r²SCAN+D3(BJ)-ATM run on Fr2SiCl6 (space group Fm-3m), neutral Cl vacancy, 36-atom cell finished: net spin moment of the cell = 1 μB, largest spin moment on one atom = 0.293 μB
HSE06 hybrid DFT run on ScIrCoGa (space group F-43m), (110) surface, 8.6 Å film (remark: doubtful: the cells may be in different spin or electronic states, so their differences needn't come from the stated change) finished: density of states within about 0.2 eV of the Fermi level = 0.474 states/eV per atom
DFT (PBEsol) run on LiCl(11-20) slab (space group P6_3/mmc), thickness t = 10.6 Å finished: electron affinity = 1.85 eV
r²SCAN+rVV10 run on Sc2MoMn(110) slab (space group P4mm), thickness t = 4.3 Å finished: density of states within about 0.2 eV of the Fermi level = 1.422 states/eV per atom
optPBE-vdW run on C38-type MnAlGe finished: density of states within about 0.4 eV of the Fermi level = 0.543 states/eV per atom, spin polarisation near the Fermi level = -38.54 %, largest spin moment on one atom = 1.800 μB [expt.: ordered moment 1.7 μB (Cu2Sb type, for Mn, M(I) site)]
optPBE-vdW run on RbLi2F3(100) slab (space group I4/mmm), thickness t = 3.9 Å finished: theoretical smallest direct gap = 5.295 eV
HSE06 hybrid DFT run on CaHf2Ir2 (space group I4/mmm), (100) surface, 8.8 Å film finished: work function = 3.35 eV
HSE06 hybrid DFT run on Rb2CuF5 (space group P4/mmm), neutral interstitial Cu (Cu(i)), 32-atom simulation cell (remark: doubtful) finished: theoretical widest gap near the Fermi level = 2.622 eV
HSE06 hybrid DFT run on IrCu, slab model of the (110) surface, ~8 Å slab cut parallel to {110} of the tetragonal parent structure, with Ni occupying the outermost Cu sites finished: net moment = 0.48 μB per atom
r2SCAN meta-GGA run on CaRh2B2 (space group Fddd), neutral B monovacancy (V(B)), 30-atom cell, chemical potentials of the pure elements finished: defect formation energy = 1.74 eV
r²SCAN+rVV10 run on Bi3Te2Se (space group P-3m1), neutral Te-on-Se antisite defect (Te(Se)), 36-atom simulation cell finished: theoretical gap between filled and empty levels = 0.000 eV
SCAN+rVV10 run on MgAu8Al2(110) slab (space group C2/m), thickness t = 7.7 Å (remark: doubtful) finished: density of states within about 0.2 eV of the Fermi level = 0.285 states/eV per atom
r2SCAN meta-GGA run on Zr3N2S (space group P6_3/mmc), neutral S monovacancy (V(S)), 48-atom simulation cell finished: density of states within about 0.4 eV of the Fermi level = 0.342 states/eV per atom
TASK run on Rb4CuSi2O7 (space group P-1), N dopant on an O site (N(O)) (site 3 of 4), 1-in-14 replacement finished: net spin moment of the cell = 2.981 μB, largest spin moment on one atom = 0.639 μB
HISS run on BeCN2(100) slab (space group I-4m2), thickness t = 14.8 Å finished: electron affinity = 1.48 eV
PET-MAD-S 1.6 (machine-learned potential) run on Pt3S4Te2 (space group C2/m), neutral S vacancy, 27-atom cell, from the pure elements (remark: doubtful: it includes the strain energy of another functional's geometry) finished: defect formation energy = 2.01 eV